When La on the Ti site in rocksalt titanium carbide (Fm-3m, no. 225) (substitution level 1/16) is calculated with r²SCAN (remark: doubtful), the substitution energy E_sub is 7.0 eV.

When a two-dimensional crystal of VSe2 (vanadium diselenide) (R3m, no. 160) (1L) is calculated with HISS, the max. atomic spin moment ms is 1.266 μ_B.

We ran DFT-LDA on Al on the As site in CdAs2 (cadmium diarsenide) (I4122, no. 98) (substitution level 1/16) and found that its calculated energy of the lowest unoccupied state relative to the highest occupied state is 0.000 eV.

We ran SevenNet-l3i5 (machine-learned potential) on a neutral vacancy on the Rh sublattice in Ni2PdRhGe2 (P4mm, no. 99) (vs. pure elements, 24 atoms/cell) and found that its defect formation enthalpy ΔHf is 0.8 eV.